{"compound": "wolframite-type MgMoO4", "method": "DFT (r2SCAN)", "shortest Mo–neighbor distance in the first coordination shell [angstrom]": 1.777, "maximum distance from Mo to its first-shell neighbors [angstrom]": 1.879}
{"compound": "Nb5VMo2", "space_group": "C2", "method": "DFT (r2SCAN)", "shortest Mo–neighbor distance in the first coordination shell [angstrom]": 2.687, "maximum distance from Mo to its first-shell neighbors [angstrom]": 3.334}